formula & symmetry & case & theory & remark & density of states within about 0.4 eV of the Fermi level [states/eV per atom] \\
\hline
Hf3ZrSb2As2 & P-3m1 & under biaxial strain of +3% in the (10-10) plane & HSE06 & doubtful: the average over energy may be far from the value at the Fermi level itself, and can even change the other way & 0.224 \\